Simulation summary

tetragonal Nb2Co5Ir (I4/mmm) by BEEF-vdW => atomic volume 13 Å³/atom
cubic MgRhCoSi (F-43m) by MACE-MPA-0 (machine-learned potential) => v_L (polycrystal) 6.253 km/s, isotropic aggregate V_S 3.233 km/s, Debye temperature from elastic constants 461.7 K